DFT results

cubic La4Rh3 (No. 220), relaxed using the r2SCAN functional
functional: HSE06 + Boltzmann transport with a constant mean free path
remark: the same calculation in r2SCAN missed its lab check
apparent Hall density at T = 295 K based on the magnitude of the average R_H: 3.91 ×10²² cm⁻³
Hall mobility per nm of mean free path at 295 K: 0.629 cm2/V·s

Ta(HBr)(NH2)Br3/ε-TaN(10-11) (N-terminated surface)
functional: rev-vdW-DF2
nearest surface N distance from adsorbate Ta: 2.17 Å
shortest bond from adsorbate Ta to surface Ta: 2.84 Å
nearest surface Ta distance from adsorbate Br: 2.64 Å
nearest surface Ta distance from adsorbate N: 2.16 Å
longest intra-adsorbate Ta-Br bond length: 3.10 Å
Br-H bond length of the adsorbed species: 1.45 Å

random fcc Cu0.833Al0.167 alloy sheared on (111) by half of 1/6[11-2], no solute enrichment or depletion
functional: PBEsol on r²SCAN geometries
remark: not checked against measurements
generalized stacking fault energy per unit area: 145 mJ/m²

amorphous In-Ga-Zn oxide (In:Ga:Zn = 2:1:1), O atom (bonded to 1 In and 3 Zn; 3.19 Å from the defect) at an O vacancy (charge +2; the missing O was bonded to 1 In, 1 Ga and 2 Zn; nearest metals Zn at 1.9 Å, Ga at 2.0 Å, In at 2.0 Å, Zn at 2.7 Å and Zn at 3.7 Å)
functional: HSE06 on r²SCAN geometries
remark: such values missed their lab check; a learned potential made the glass; includes a lasting rearrangement of the glass
nuclear quadrupole coupling constant C_Q of ¹⁷O: 1.48 MHz

cubic GaP, gallium self-interstitial (Ga_i), charge +2, spin 1/2, about Td symmetry, nucleus: Ga with 4 P at 2.33 to 2.47 Å and 1 Ga at 2.87 Å, 2.87 Å from the atom with the most spin, mean of 6 alike
functional: HSE06
remark: the isotropic part lacks core polarization
⁶⁹Ga isotropic hyperfine coupling: 130 MHz
b(⁶⁹Ga) (axial hf term, A∥ = a + 2b): 3.42 MHz

O replacing one Se atom in isolated 1L puckered GeSe
functional: HSE06
remark: a charge is only barely stable
equilibrium charge state at midgap: 0.00 e
maximum stable charge state: 0.00 e
most negative stable charge state: -2 e

oxidative attack of H2O2 on the Ge–Si bond of the Ge(SiH3)(OH)2–SiH3 cluster model of SiGe in water, no further explicit waters, etchant at 1 mol/L, one-step oxidation
functional: ωB97M-V/SMD//B3LYP-D4
remark: this method missed its lab check
free energy of the pre-reaction complex with respect to the isolated reactants at 25 °C: 19.7 kJ/mol
ΔG_PC relative to isolated reactants (T = 25 °C): -448.3 kJ/mol

Ti2N (P42/mnm), C trapped at a vacancy of Ti, C next to 6 Ti and 1 N, including the vacancy's formation, C taken from CH4 with release of H2, removed Ti referred to the pure element
functional: PBEsol on rescaled r²SCAN geometries
remark: not checked against measurements
energy of solution ΔE_sol (ZPE not included): 4.72 eV
E_sol incl. r2SCAN ZPE: 4.18 eV

cubic diamond (C), substitutional sulfur (SC), neutral charge state
functional: r²SCAN + T-matrix and Boltzmann transport
remark: this method missed its lab check; rough, as it's largely extrapolated to long waves
κ_lat(300 K) at a defect concentration of 1×10²¹ cm⁻³: 146 W/(m·K)

reaction [Ti(OH)4(H2O)2] + NO3⁻ + H⁺ ⇌ [TiO(NO3)(OH)(H2O)3] + H2O in aqueous solution, ligand, in any protonation state: nitrate
functional: LC-ωPBE-D3(BJ)/SMD//B3LYP-D4 with no outer waters and a literature proton hydration energy
remark: not checked against measurements, and ωB97M-V/SMD's mean absolute error on binding constants is 8.1 log units
log K_eq at 25 °C: 5.2

reaction Ru(chd)(CO)3* → Ru(CO)3* + chd* on Ru(10-11), chd: 1,3-cyclohexadiene
functional: RPBE//rev-vdW-DF2
remark: the saddle has no imaginary mode on a rigid slab; the barrier may be too low, as DFT didn't follow the whole path; an earlier saddle may be higher
reaction barrier measured from the adsorbed reactant: 0.16 eV
transition-state energy relative to the gas-phase reactant: -1.41 eV

Si dangling bond with back-bonds to two Si and one O near the interface between SiO2 and Si0.75Ge0.25(001) pseudomorphic to Si, 0.7 Å into the Si0.75Ge0.25 from interface 2, total charge 0, reaction: Si-H + HF → Si-F + H2
functional: r²SCAN+rVV10 + transition-state theory with a kT/h prefactor
remark: one path at one site in one model; an end point may not be fully relaxed; not checked against measurements
log10 of the forward rate constant (s⁻¹) from the ZPE-corrected barrier at 125 °C: -1.2
log10 of the forward rate constant (s⁻¹) from the ZPE-corrected barrier at 400 °C: 4.8

Co at the Σ5 (310)[001] symmetric tilt grain boundary in fcc Rh, substituting for Rh, 1.09 solute atoms per nm²
functional: PBEsol + Landauer transport
remark: the same calculation in r2SCAN missed its lab check on pure metals' clean boundaries; what a magnetic solute adds depends strongly on the functional; may not be converged
spin-up resistance-area product: 1.07 fΩ m²
spin-down RA product: 1.08 fΩ m²

H2* → 2 H* on the Al-terminated (110) surface of Al3Ti
functional: harmonic transition-state theory on optB88-vdW//rev-vdW-DF2
remark: the same calculation in rev-vdW-DF2 missed its lab check on barriers; DFT didn't follow the whole path
decadic logarithm of the forward rate coefficient in s⁻¹ at 200 °C: 5.2
decadic logarithm of the forward rate coefficient in s⁻¹ at 300 °C: 6.0
decadic logarithm of the forward rate coefficient in s⁻¹ at 400 °C: 6.6
log10 of the backward rate constant in site⁻¹ s⁻¹ at 300 °C and unit coverages: 7.8
log10 of the reaction probability per incident gas molecule at 300 °C: -5.1

Cu(111) with a single adatom, reaction CuCl2* + N2H4(g) → CuCl2(N2H4)* at the added Cu atom (originally bonded to 3 Cu), 1.37 nm^2 surface supercell
functional: rev-vdW-DF2//r²SCAN+rVV10
remark: not checked against measurements
ΔE_rxn for the ligand-uptake step: -1.09 eV

a shorted capacitor of polar (Pca21) Hf0.5Zr0.5O2 (001) between Mo(110) electrodes, 8 cation planes thick, ordered alloy, bcc Mo strained to fit the film, single domain, polarization counted from cubic fluorite, with Si in place of all the outermost cations at its top interface, polarized toward the top interface
functional: r²SCAN+rVV10
remark: not checked against measurements; an interface reacted
zero-field P_z of the mid-film structure (cubic fluorite reference): 49.0 μC cm⁻²
electric displacement at the centre of the film: 47.2 μC cm⁻²
out-of-plane strain at the film center relative to bulk with the same in-plane lattice parameters: 0.1 %